Simulation summary

We ran LAK on r2SCAN geometries on an O atom (bonded to 3 Ga; 2.38 Å from the defect) at interstitial H (charge +1; as a hydroxyl; nearest metals Ga at 2.3 Å, Zn at 2.6 Å, Ga at 2.9 Å, In at 3.1 Å and Ga at 3.2 Å) in amorphous 2:2:1 indium-gallium-zinc oxide (remark: such values missed their lab check; a learned potential made the glass; includes a lasting rearrangement of the glass) and found that its NQCC C_Q for ¹⁷O is 4.21 MHz.